We ran vdW-DF-C09 on AlNaPoTe [Ima2, No. 46] and found that its atomic volume is 29 Å3/atom.

When Br₆PdTl₂ [Fm-3m, No. 225] is calculated with PBEsol, the polycrystalline shear modulus in the Voigt-Reuss-Hill approximation is 8.30 GPa, the E_Hill is 22.03 GPa, the C11 is 28.44 GPa, the C12 is 17.59 GPa and the C44 is 11.04 GPa.

When C₂GaMgV₄ [P-6m2, No. 187] is calculated with PET-OMAD-S (machine-learned potential), the bulk modulus B0 is 138 GPa.

When ordered Ta₀.₅Nb₀.₅Mo₅ [C2/m, No. 12] is calculated with rVV10, the computed band-gap energy is 0.0 eV.